a-Si3N4 with 4.3 NH2/nm² and 4.3 NH/nm², MoO2Cl2 adsorbed on a full inhibitor layer of butylamine (bound by BuNH2 → C4H11N*; 1.7 per nm²), supercell area of 1.16 nm²
functional: transition-state theory on optB88-vdW//r²SCAN+rVV10
remark: not checked against measurements; one patch of a glass that a learned potential made; the slab has a lower form; with estimated vibrations
activation energy for molecular desorption from the Arrhenius equation at 400 °C: 1.77 eV
decadic logarithm of the molecular desorption rate constant in s⁻¹ at 250 °C: -0.1
decadic logarithm of the molecular desorption rate constant in s⁻¹ at 400 °C: 3.7
decadic logarithm of the molecular desorption rate constant in s⁻¹ at 550 °C: 6.1

amorphous SiO2 with 4.1 OH per 100 Å² of surface, tris(acetylacetonato)iridium adsorbed on a full inhibitor layer of (dimethylamino)trimethylsilane (bound by SiMe3(NMe2) + H* → SiC3H9* + C2H7N; 2.8 per nm²), supercell area of 1.45 nm²
functional: transition-state theory on rev-vdW-DF2//r²SCAN+rVV10
remark: not checked against measurements; crowded by its periodic images; one patch of a glass that a learned potential made; the slab has a lower form; with estimated vibrations
activation energy for molecular desorption from the Arrhenius equation at 250 °C: 0.68 eV
decadic logarithm of the molecular desorption rate constant in s⁻¹ at 150 °C: 10.8
decadic logarithm of the molecular desorption rate constant in s⁻¹ at 250 °C: 12.4

clean Ru(0001), HfI4 adsorbed on a full inhibitor layer of butylphosphonic acid (bound by BuPO3H2 → PC4H10O3* + ½ H2; 5.7 per nm²), supercell area of 1.57 nm²
functional: transition-state theory on optB88-vdW//r²SCAN+rVV10
remark: not checked against measurements; the reference layer relaxed to a lower form; with estimated vibrations
activation energy for molecular desorption from the Arrhenius equation at 250 °C: 0.71 eV
decadic logarithm of the molecular desorption rate constant in s⁻¹ at 150 °C: 9.3
decadic logarithm of the molecular desorption rate constant in s⁻¹ at 250 °C: 10.9
decadic logarithm of the molecular desorption rate constant in s⁻¹ at 350 °C: 12.0

clean W(110), WCl5 adsorbed on a full inhibitor layer of acetic acid (bound by AcOH → C2H3O2* + ½ H2; 7.4 per nm²), less one molecule per cell,, supercell area of 1.48 nm²
functional: transition-state theory on optB88-vdW//r²SCAN+rVV10
remark: not checked against measurements; each molecule is taken to wait as the bound ion; the adsorbed precursor is ionized, so this holds only at about one per cell; with estimated vibrations
activation energy for molecular desorption from the Arrhenius equation at 400 °C: 1.29 eV
decadic logarithm of the molecular desorption rate constant in s⁻¹ at 250 °C: 4.5
decadic logarithm of the molecular desorption rate constant in s⁻¹ at 400 °C: 7.3
decadic logarithm of the molecular desorption rate constant in s⁻¹ at 550 °C: 9.0

clean Mo(110), dicarbonyl(methylcyclopentadienyl)(nitrosyl)molybdenum adsorbed on a full inhibitor layer of bis(dimethylamino)dimethylsilane (bound by SiMe2(NMe2)2 → SiC6H17N2* + ½ H2; 2.0 per nm²), supercell area of 1.54 nm²
functional: transition-state theory on r²SCAN+rVV10
remark: not checked against measurements; with estimated vibrations
activation energy for molecular desorption from the Arrhenius equation at 250 °C: 0.59 eV
log10 A (s⁻¹), molecular desorption, 250 °C: 17.9
decadic logarithm of the molecular desorption rate constant in s⁻¹ at 150 °C: 10.8
decadic logarithm of the molecular desorption rate constant in s⁻¹ at 250 °C: 12.2
decadic logarithm of the molecular desorption rate constant in s⁻¹ at 350 °C: 13.1

amorphous HfO2 slab terminated by 6.7 F per nm², aniline adsorbed, supercell area of 1.19 nm²
functional: transition-state theory on ωB97M-V//r²SCAN+rVV10
remark: not checked against measurements; includes a rearrangement of the surface; one patch of a glass that a learned potential made; the slab has a lower form
activation energy for molecular desorption from the Arrhenius equation at 250 °C: 1.42 eV
decadic logarithm of the molecular desorption rate constant in s⁻¹ at 150 °C: 0.6
decadic logarithm of the molecular desorption rate constant in s⁻¹ at 250 °C: 3.8
decadic logarithm of the molecular desorption rate constant in s⁻¹ at 350 °C: 6.0
decadic logarithm of the molecular desorption rate constant in s⁻¹ at 450 °C: 7.6

amorphous Al2O3 with 7.2 OH per 100 Å² of surface, MoCl5 adsorbed on a full inhibitor layer of butylphosphonic acid (bound by BuPO3H2 + OH* → PC4H10O3* + H2O; 5.4 per nm²), less one molecule per cell,, supercell area of 1.11 nm²
functional: transition-state theory on rev-vdW-DF2//r²SCAN+rVV10
remark: not checked against measurements; one patch of a glass that a learned potential made; the reference layer relaxed to a lower form; the slab has a lower form; with estimated vibrations
activation energy for molecular desorption from the Arrhenius equation at 400 °C: 1.11 eV
decadic logarithm of the molecular desorption rate constant in s⁻¹ at 250 °C: 8.7
decadic logarithm of the molecular desorption rate constant in s⁻¹ at 400 °C: 11.1
decadic logarithm of the molecular desorption rate constant in s⁻¹ at 550 °C: 12.6